harmonic transition-state theory on optB88-vdW//rev-vdW-DF2 predicts that the reaction Al(CH3CH(CH2)CH3)2* → Al(CH3CH(CH2)CH3)* + CH3CH(CH2)CH3* on Al-terminated θ-CuAl2(001) (remark: the same calculation in rev-vdW-DF2 missed its lab check on barriers) has a log10 k_fwd (s⁻¹) at 200 °C of 9.3, a log10 k_fwd (s⁻¹) at 300 °C of 9.8, a log10 k_fwd (s⁻¹) at 400 °C of 10.2 and a log10 of the site-normalized backward rate constant in s⁻¹ at unit coverages, 300 °C of 9.7.

LAK on r²SCAN geometries predicts that an O atom (bonded to 2 Ga and 1 Zn; to 1 In, 2 Ga and 1 Zn without the defect; 3.90 Å from the defect) at interstitial H (charge -1; as a hydroxyl; nearest metals Zn at 2.3 Å, Zn at 2.6 Å, Zn at 2.6 Å, In at 2.7 Å and Zn at 2.9 Å) in InGaZnO₄ (amorphous, quench rate = 3 K/ps) (remark: such values missed their lab check; a learned potential made the glass; metals trap two of the electrons, and in HSE06 such forms are almost never as stable as charge +1; includes a lasting rearrangement of the glass) has a nuclear quadrupole coupling constant C_Q of ¹⁷O of 5.01 MHz.

PBEsol on r²SCAN+rVV10 geometries gives rutile TiO2 with 1 Zr for Ti in 8 formula units ((110) film clamped to the lattice of IrO2, space group P1, the ideal rutile cell's axes a ≤ b) (remark: not checked against measurements; for one orientation of the dopants) an average oxygen Born charge along a of -3.16 e, an average Born effective charge of O along the b axis of -3.16 e and an average c-axis Born charge of oxygen of -3.41 e.

PBE0-D3(BJ)//ωB97X-D3(BJ) predicts that the TeF⁺ + F + 2e⁻ channel in electron ionization of gaseous TeF₂ (remark: not checked against measurements) has a thermodynamic threshold (T = 0 K) of 12.70 eV.

B2GP-PLYP-D3(BJ)//ωB97X-D3(BJ) gives the NbF₄(PH₃)⁻ + F dissociation channel of electron attachment to an isolated NbF₅(PH₃) molecule (remark: not checked against measurements; a ground state's spin is unsure) a thermodynamic threshold (T = 0 K) of 4.17 eV.

optB86b-vdW predicts that a stack of α-In2Se3-type Ga2Se3 (fourfold side down), α-In2Se3-type Ga2Se3 (fourfold side up) and α-In2Se3-type Ga2Se3 (fourfold side down) (bottom to top) in AbBcA BcAaB AbBcA stacking (sites labeled bottom to top, uppercase for anions and lowercase for cations) (remark: not checked against measurements) has a fixed lattice constant (a = a_monolayer) of 3.800 Å, an interlayer E_bind (per interface) of 19.88 meV Å⁻², a potential step ΔV (upper minus lower vacuum) of -1118.0 mV and a 2D sheet polarization normal to the plane (positive toward the top) of -9.899 pC/m.

transition-state theory on r²SCAN+rVV10 predicts that H2 adsorbed on amorphous Si3N4 with 4.3 NH2 and 4.3 NH per nm², carrying the product of N-H* + Ru(EtCp)(dmpd) → N-Ru(EtCp)* + Hdmpd (A = 1.16 nm², P = 10 Pa) (remark: not checked against measurements; includes a rearrangement of the surface; one patch of a glass that a learned potential made; the precursor's own reaction is doubtful; the reference surface relaxed to a lower form; the slab has a lower form) has a log10 of the equilibrium fractional coverage by the intact molecule at 250 °C, ignoring reactions of -8.2.

CCSD(T)//ωB97X-D3(BJ) gives the gas-phase dissociative electron attachment e⁻ + MgHEt → MgH + C2H5⁻ (remark: not checked against measurements) a thermodynamic threshold (T = 0 K) of 2.66 eV.

r²SCAN+rVV10 predicts that Ta(NMe2)5 adsorbed on hydroxylated rutile SnO2(110), with 4.7 terminal OH and 4.7 bridging OH per nm² (coverage 0.78 per nm², intact) (remark: the gap nearly closes, so it's sensitive to the cell and method) has a closest nonbonded contact between adsorbate Ta and surface O of 3.69 Å and a largest Δd(Ta-N) on adsorption of 0.020 Å.

LAK on r²SCAN geometries gives a Ga atom (bonded to 5 O at 1.86 to 2.10 Å) in amorphous gallium-zinc oxide (5:1 Ga:Zn) (quenched structure 2, no defects) (remark: such values missed their lab check; a learned potential made the glass) a C_Q(⁷¹Ga) of -16.2 MHz.

LAK predicts that LuAu₄ [I4/m] (at the r2SCAN equilibrium geometry) has a v_F (Fermi-surface average) of 9.33 ×10⁵ m/s.

ωB97M-V//ωB97X-D3(BJ) gives the product complex of the gas-phase ligand exchange Ir(acac)(CO)2 + AlI3 → IrI(CO)2 + Al(acac)I2 (singlet; acac: acetylacetonate) (remark: not checked against measurements) a ΔH(298 K) relative to separated reactants of -199.0 kJ/mol.

HISS predicts that a Ga vacancy with added H near the interface of amorphous Al₂O₃ on amorphous InGaZnO₄ (2.2 Å from interface 1 on the amorphous InGaZnO₄ side) (remark: one site in one model; an unsure charge correction; the passivant doesn't stay bonded at the defect; includes a wider rearrangement of the stack; its depth differs with its charge; not checked against measurements) has a binding energy E_b referenced to an isolated H atom, positive for a bound state, with the defect charge unchanged at -1 of 3.93 eV, a binding energy E_b referenced to an isolated H atom, positive for a bound state, with the defect charge unchanged at -2 of 4.90 eV and an energy gain on capture of a free H atom (positive if bound), Fermi level at the a-InGaZnO₄ conduction band minimum of 3.28 eV.

PBE0-D3(BJ)//ωB97X-D3(BJ) gives the gas-phase dissociation ZnEt2(py) → ZnEt2 + pyridine (py: pyridine) (remark: not checked against measurements) a BDE at 0 K of 0.40 eV.

rev-vdW-DF2 gives a 5-atom Cu cluster on the bare m-ZrO₂(1̄11) surface (not reacted with the substrate) (remark: the same calculation in r2SCAN+rVV10 missed its lab check) an energy of the heaped or upright form less the flat-lying form of 0.42 eV.

r²SCAN+rVV10 predicts that Sc-doped rocksalt AlN with 50% of the cation sites substituted (stress-free, Al₂₄Sc₂₄N₄₈ SQS supercell, one configuration) has an average AIM (Bader) charge of Al of 2.52 e, an average AIM (Bader) charge of Sc of 1.89 e and an average AIM (Bader) charge of N of -2.20 e.

RPBE gives the Σ5 (210)[001] symmetric tilt coincidence-site-lattice boundary in CsCl-type NiAl with P occupying the Ni site (0.73 nm² per solute atom) (remark: not checked against measurements) a Rice-Wang strengthening energy per solute atom (positive = strengthening, negative = embrittling), solute left at its as-cleaved site of -1.22 eV.

r²SCAN-D4//ωB97X-D3(BJ) predicts that the gas-phase ion-pair formation e⁻ + AlBr3(SMe2) → AlBr2(SMe2)⁺ + Br⁻ + e⁻ (remark: not checked against measurements) has a thermodynamic threshold (T = 0 K) of 7.13 eV.

r²SCAN-D4//ωB97X-D3(BJ) gives dissociative electron ionisation of an isolated GaCl(AsH₃) molecule giving neutral Ga(AsH₃), Cl⁺ and 2 outgoing electrons (remark: not checked against measurements) a thermodynamic threshold (T = 0 K) of 17.67 eV.

r2SCAN meta-GGA gives an O atom (bonded to 3 In and 1 Zn; 3.27 Å from the defect) at interstitial H (charge +1; as a hydroxyl; nearest metals Zn at 2.4 Å, In at 2.5 Å, Zn at 2.5 Å, In at 2.6 Å and In at 2.6 Å) in non-crystalline In–Ga–Zn oxide with [In]:[Ga]:[Zn] = 4:2:3 (remark: not checked against measurements; a learned potential made the glass; without the cell's charged background, about 0.2 eV higher per unit of positive charge; with the core hole its sign may differ) an initial-state oxygen 1s core-electron binding energy minus its mean value in the film without defects of 0.36 eV and a ΔE_B(O 1s, initial state) with respect to the same site in the defect-free cell of 0.10 eV.

HSE06 hybrid DFT predicts that N on O's site in amorphous In-Ga oxide (In:Ga = 2:1) (at an O site originally bonded to Ga at 1.87 Å, Ga at 1.89 Å, In at 2.41 Å, In at 2.47 Å) (remark: a learned potential made the glass; not checked against measurements, and a related check on crystals missed; the RPA puts such levels lower in energy; one site in one model) has a (+1/−1) thermodynamic transition level below the conduction band edge of 1.30 eV.

B2GP-PLYP-D3(BJ)//ωB97X-D3(BJ) predicts that dissociative electron ionisation of an isolated GeO(OH)₂ molecule giving neutral Ge(OH)₂, O⁺ and 2 outgoing electrons (remark: not checked against measurements) has a thermodynamic threshold (T = 0 K) of 17.15 eV.

RPBE//r²SCAN+rVV10 predicts that the etch step (*O)SiF3 + CHF3(g) → *OCHF2 + SiF4(g) (CHF3 breaking the last Si-O back bond; once the site has reacted with 2 HF) on α-cristobalite SiO₂(101) at a single-silanol coverage of 4.9 groups/nm² (in-plane cell area of 1.63 nm²) (remark: r2SCAN+rVV10 missed its lab check on barriers) has an energy barrier from the adsorbed reactants to the transition state of 3.40 eV, a TS energy relative to isolated reactants of 3.45 eV, a backward barrier from the surface-bound products of 3.28 eV and an effective barrier (largest energy rise from an earlier to a later state along the pathway, including desorption) of 3.45 eV.

PBEsol + Boltzmann transport with a constant mean free path predicts that Heusler ScNi₂Sn (at the r2SCAN equilibrium geometry) (remark: not checked against measurements) has a three-axis average of the transverse orbital MR at a field-mean free path product of 100 T nm of 1.5 %, a three-axis average of the transverse orbital MR at a field-mean free path product of 1000 T nm of 37 %, an ordinary (orbital) longitudinal magnetoresistance averaged over three axes at a field–mean-free-path product of 100 T nm of 0.81 % and an ordinary (orbital) longitudinal magnetoresistance averaged over three axes at a field–mean-free-path product of 1000 T nm of 16 %.